Calculated properties

hexagonal Hf2 Ti1 Zr3 in P-6m2, #187 was studied in r²SCAN, where its formation energy equals 0.05 eV atom⁻¹.
monoclinic F6 O10 Sn13 in C2/c, #15 was studied in r²SCAN, where its formation energy equals -1.64 eV atom⁻¹.
orthorhombic Co1 In2 La6 in Amm2, #38 was studied in r²SCAN, where its formation energy equals -0.30 eV atom⁻¹.
Within r2SCAN+rVV10, orthorhombic As7 Cu1 In32 P24 in Cmm2, #35 is found to have a formation energy of -0.30 eV atom⁻¹.
Within r²SCAN, Pb7GeO16 in Immm is found to have a formation energy of -1.02 eV atom⁻¹.
Within GGA-PBEsol, rhombohedral C2 Hf1 Nb1 in R-3m, #166 is found to have a formation energy of -0.83 eV atom⁻¹.
Within r²SCAN, CaRhGe in P4/nmm is found to have a formation energy of -0.82 eV atom⁻¹.
Within optB86b-vdW, Pb2IBrF2 in P4/nmm is found to have a formation energy of -1.65 eV atom⁻¹.